Hg$_2$STe (space group P$\bar{4}$m2, tetragonal) was studied in PET-OMAD-S+D3(BJ) (machine-learned potential), where its atomic volume equals 28.8 Å^3/atom.
Within PBE+D3(BJ), GaIn$_3$N$_4$ (space group Pmmm, orthorhombic) (pressure: 3 GPa) is found to have an atomic volume of 14.2 Å^3/atom.
Within DFT-LDA, MoSSe (space group P$\bar{6}$m2, hexagonal) is found to have an atomic volume of 18.4 Å^3/atom.
Within PBE+U, GeMn$_3$O$_8$Sn$_3$ (space group P1, triclinic) is found to have an atomic volume of 19.2 Å^3/atom.
Within r2SCAN+D3(BJ)-ATM, LiO$_6$TaTe (space group Imma, orthorhombic) is found to have an atomic volume of 14.8 Å^3/atom.
AgAu$_2$Sn (space group P$\bar{6}$m2, hexagonal) (biaxial ε$_∥$ = +1.6%, (0001) plane) was studied in BLYP, where its atomic volume equals 24.9 Å^3/atom.
AuCu3Sn4 (space group C2/m) was studied in DFT (PBEsol), where its atomic volume equals 19.6 Å^3/atom.
ZnBi2SnO6 (space group R3) was studied in SevenNet-0 (machine-learned potential), where its atomic volume equals 14.0 Å^3/atom.